Computed values

DFT (r2SCAN) run on Mg₃LaP₃ (P6₃/mmc, no. 194) finished: density = 3.07 g/cm³, energy above competing phases = 19 meV/atom, cohesive energy = 3.84 eV/atom
DFT (r2SCAN) run on MgTeO₄ (I4₁md, no. 109) finished: density = 5.41 g/cm³, energy above competing phases = 47 meV/atom, cohesive energy = 4.28 eV/atom
r²SCAN+rVV10 run on KBaAs (F-43m) finished: density = 3.58 g/cm³, energy above competing phases = 44 meV/atom, cohesive energy = 3.04 eV/atom
DFT (r2SCAN) run on Cs6Al4O9 (R-3m) finished: density = 4.74 g/cm³, energy above competing phases = 11 meV/atom, cohesive energy = 4.83 eV/atom
DFT (LDA) run on Mg2Pt2GeSi (P21/m) finished: density = 9.34 g/cm³, states at Fermi level = 0.30 per eV per atom
DFT-PBE run on In₂Hg₇Te₁₀ (P4̄m2, no. 115) finished: density = 6.74 g/cm³, energy above competing phases = 39 meV/atom, cohesive energy = 1.76 eV/atom, states at Fermi level = 0.07 per eV per atom
DFT-PBE run on vanadium diantimonide (VSb₂) (I4/mcm, no. 140) finished: density = 8.00 g/cm³, energy above competing phases = 36 meV/atom, cohesive energy = 3.65 eV/atom, states at Fermi level = 0.92 per eV per atom
DFT (r2SCAN) run on LiOH·H₂O (C2/m, no. 12) finished: density = 1.55 g/cm³, energy above competing phases = -18 meV/atom, cohesive energy = 3.74 eV/atom [experiment: density 1.5 g/cm³]
DFT-PBE run on Mg₂Sc (P3̄m1, no. 164) finished: density = 2.18 g/cm³, energy above competing phases = 35 meV/atom, cohesive energy = 2.37 eV/atom, states at Fermi level = 0.90 per eV per atom
r²SCAN+rVV10 run on HgGeO3 (R-3) finished: density = 9.05 g/cm³, cohesive energy = 3.93 eV/atom
DFT (r2SCAN) run on La2Be2SiO7 (P-421m) finished: density = 5.11 g/cm³, energy above competing phases = 0 meV/atom, cohesive energy = 6.73 eV/atom
DFT (r2SCAN) run on RuScGe (P6̄2m, no. 189) finished: density = 7.51 g/cm³, energy above competing phases = -120 meV/atom, cohesive energy = 5.58 eV/atom, states at Fermi level = 0.28 per eV per atom